Task: estimate the DFT-PBEsol result for NiAs-type AuSn.
Answer: N(E) within ~0.2 eV of EF 0.328 states/eV per atom and average vF 11.53 10⁵ m/s

Task: estimate the hybrid DFT (HSE06) result for PtZn2Ga (P63/mmc) (remark: without LO-TO splitting).
Answer: highest phonon wavenumber at q = 0 (without LO–TO splitting) 236 cm-1

Q: What does DFT (r2SCAN) give for AgPbBr3 (Pm) (+2.4% biaxial strain in the (001) plane)?
A: The strain energy Es is 3.302 meV per atom and the average in-plane stress (tensile positive) is 0.547 GPa.

Task: estimate the r2SCAN+rVV10 result for CaNi2Ga (P63/mmc).
Answer: N(E) within ~0.2 eV of EF 0.568 states/eV per atom